DFT results

When Ti3Cd2O8 (P6_3mc, No. 186) is calculated with HSE, the calculated least direct gap is 4.03 eV and the calculated band gap with spin-orbit coupling is 3.89 eV. When the (0001) surface of RbPt2Te3 (R-3m) is calculated with RPBE (remark: relaxed again to a c axis 10% longer than its try's), the adsorption energy of O by RPBE is 1.787 eV, the adsorption energy of OOH by RPBE is 4.37 eV and the adsorption energy of O less that of OOH by RPBE is -2.59 eV.